At the r²SCAN level, Rh4SnSb (Cmcm) shows an interband ε2 (0.5 eV) of 42, an interband ε2 (0.75 eV) of 43, an interband ε2 (1 eV) of 37, an interband ε2 (1.25 eV) of 38, an interband ε2 (1.5 eV) of 37 and an interband ε2 (2 eV) of 29. According to r2SCAN+rVV10, Ca(PF6)2 (P-4m2) has a density of 2.88 g/cm³. At the r²SCAN level, W2Ir2PtB5 (Imm2) shows a states at Fermi level with spin-orbit coupling of 0.32 per eV per atom and a cohesive energy with spin-orbit coupling of 6.74 eV/atom. According to r2SCAN+rVV10, Bi(HSeO3)(SeO3) (Cc) has an electron effective mass of 1.60 electron masses. According to r2SCAN+rVV10, Cu2Sb (C2/m) has a permittivity at 633 nm (ε1) of -13 and a permittivity at 633 nm (ε2) of 19. At the r²SCAN level, ScIrSn (P-62m) shows a formation energy of -0.86 eV per atom. According to r2SCAN+SOC, RaCaMgP2 (Cmc21) has a r2SCAN gap with the coupling of 1.09 eV. According to r²SCAN, TiAu6Al2 (Fmmm) has a field gradient Vzz (Ti) of -2.02 ×10²¹ V/m², a field gradient's asymmetry (Ti) of 0.24, a quadrupole coupling size (Ti) of 12.0 MHz, a highest NQR line (Ti) of 2.57 MHz, a field gradient Vzz (Al) of 0.61 ×10²¹ V/m² and a field gradient's asymmetry (Al) of 0.67. According to r²SCAN, Ca2Ir4PtB4 (Fmmm) has an absorption of a small sphere in water (400 to 700 nm) of 16 μm²/μm³ and an absorption of a small sphere in water (700 to 1350 nm) of 3.2 μm²/μm³. At the r2SCAN+rVV10 level, CaYSb (I4/mmm) shows an absorption of a small sphere in water (400 to 700 nm) of 10 μm²/μm³ and an absorption of a small sphere in water (700 to 1350 nm) of 9.1 μm²/μm³. According to r2SCAN+rVV10, RbPaCl5 (C2/c) has an electron density of states mass of 16 m_e, an effective density of conduction states at 300 K of 1.6e+21 per cm³, a distance to the next conduction band of its spin of 0.11 eV, a hole density of states mass of 28 m_e, an effective density of valence states at 300 K of 3.8e+21 per cm³ and a distance to the next valence band of its spin of 2.79 eV. At the r²SCAN level, V3MoMn2 (P4/mmm) (remark: may be wrong, to judge by measurements) shows a mean spins with what they induce (Mn) of 2.59 μB. At the r2SCAN+rVV10 shifted to the HSE06 gap level, TlCuTiTe3 (P2_1/m) shows a calculated onset above band gap of 0.10 eV, an onset of direct absorption at 10 per μm of 0.70 eV, a direct absorption at 589 nm of 39 per μm and an efficiency of an ideal solar cell 0.5 μm thick by direct absorption of 12.1 %. At the r²SCAN level, the 119Sn Mössbauer spectrum of Ca8Zn2Sn (Imm2) shows an isomer shift against CaSnO3 or SnO2 (Sn) of 1.86 mm/s, a quadrupole splitting (Sn) of 0.28 mm/s, a field gradient Vzz (Sn) of -3.22 ×10²¹ V/m² and a field gradient's asymmetry (Sn) of 0.44. At the r2SCAN+rVV10 level, Ti2AsSe2 (R-3m) shows a volume of 20.1 Å³ per atom. According to r²SCAN, Mg2Ni2Al (Immm) has a calculated band gap of 0.00 eV. At the r2SCAN+rVV10 level, C10H16BrN2S4Sb (P-1) shows a calculated band gap of 2.89 eV. At the r2SCAN+rVV10 shifted to the HSE06 gap level, LiTl2ScCl6 (Fm-3m) shows a refractive index at long wavelengths of 1.94, an electronic permittivity of 3.76, a refractive index at 589 nm of 1.99, a Abbe number of 29, an onset of direct absorption at 1 per μm of 5.37 eV and a calculated onset above band gap of 0.28 eV. According to r²SCAN, Ca2Ir3O8 (C2/m) has a sizes of spin moments (with spin-orbit coupling, Ir) of 0.33 μB. At the r2SCAN+U shifted to the HSE06 gap level, Li4GdUO6 (C2) shows a refractive index at 589 nm (nearly perpendicular to the ab plane) of 1.89, a refractive index at 589 nm (along b) of 1.99 and a refractive index at 589 nm (at 6° from a) of 2.00. According to r²SCAN, Cu2ZnSiTe3S (Cm) has a shear modulus of 29.8 GPa, a Young's modulus of 77.1 GPa, a Poisson ratio of 0.29, a density of 5.46 g/cm³, a hydrostatic bulk modulus of 62.2 GPa and a universal anisotropy index of 0.74. At the r²SCAN level, TiTa2Nb2 (C2/m) shows a unscreened plasma energy of free electrons of 5.80 eV, a least unscreened plasma energy over polarisations of 5.66 eV, a lowest plasmon of 10.04 eV, a plasmonic quality −ε1/ε2 at 633 nm of 0.44, a sunlight absorbed by an opaque piece of 32 % and a daylight through a 10 nm film of 32 %. According to r2SCAN+SOC, LaTa(PO4)2(SO4) (Cc) has a valence spin splitting of 0.00 meV and a conduction spin splitting of 3 meV. At the r²SCAN level, BaMgF4 (Cmcm) shows an elastic constant (C11) of 132 GPa, an elastic constant (C12) of 23.2 GPa, an elastic constant (C13) of 60.1 GPa, an elastic constant (C22) of 82.7 GPa, an elastic constant (C23) of 27.5 GPa and an elastic constant (C33) of 131 GPa. According to r2SCAN+rVV10, TlYMnSe3 (Cmcm) has a sizes of spin moments (with spin-orbit coupling, Mn) of 4.10 μB. At the r²SCAN level, Pd2SbTe (P-6m2) shows an elastic constant (C11) of 149 GPa, an elastic constant (C12) of 103 GPa, an elastic constant (C13) of 79.5 GPa, an elastic constant (C33) of 157 GPa and an elastic constant (C44) of 30.2 GPa. At the r²SCAN level, CuSc2(P2O7)2 (P2_1/c) shows a calculated least direct gap of 2.16 eV. According to r²SCAN, Ca4Mg3In2 (P-3m1) has a volume of 29.2 Å³ per atom. According to r²SCAN, BaPtAuSn2 (P4/nmm) has a colour CIELAB (L*) of 81, a colour CIELAB (a*) of -1, a colour CIELAB (b*) of 12 and a colour CIELAB (C*) of 12. According to r²SCAN, Au5SnSb2 (P2_1/m) has a states at the Fermi level per eV per atom of its element (Au 5d) of 0.10, a states at the Fermi level per eV per atom of its element (Sn 5s) of 0.071, a states at the Fermi level per eV per atom of its element (Sn 5p) of 0.51, a states at the Fermi level per eV per atom of its element (Sb 5s) of 0.050 and a states at the Fermi level per eV per atom of its element (Sb 5p) of 0.50. According to r2SCAN+rVV10, PdRh3Se8 (C2/m) has a plasma frequency of 3.96 eV, a rms Fermi velocity of 4.92 ×10⁵ m/s, a resistivity times mean free path of 16.8 ×10⁻¹⁶ Ω m², a lowest plasma frequency of 3.45 eV, a highest plasma frequency of 4.22 eV and a resistivity times mean free path along best axis of 14.8 ×10⁻¹⁶ Ω m². According to r2SCAN+U, Sr2CoRuO6 (C2/m) has a hole mass (normal to the ab plane) of 1.5 m_e, a hole mass (along b) of 1.5 m_e and a hole mass (along a) of 39 m_e.